## (010) ordered Cd0.6Zn0.4Te surface (Cm, No. 8), thickness t = 8.9 Å
GGA-PBEsol results
electron affinity (EA): 3.7 eV

## Hg3Zn3SeS3Te2 (Cm)
HSE06 results
volume: 26 Å3/atom

## zinc-blende BePo (F-43m, No. 216), neutral Po self-interstitial (Po_{i}), 32-atom simulation cell
r²SCAN results
largest displacement of a host atom: 0.513 Å

## C5 Mo2 Si2 Ti1 (P3m1, No. 156), In atom occupying a Si lattice site (In_{Si}) (site 1 of 2), sublattice concentration 1/8
HISS results
N(E) within ~0.4 eV of EF: 0.319 states/eV per atom